Computed values

orthorhombic AlGa2Ir2NiZr3 [Amm2, orthorhombic] was studied in DFT (r2SCAN), where its bulk modulus B0 equals 169 GPa.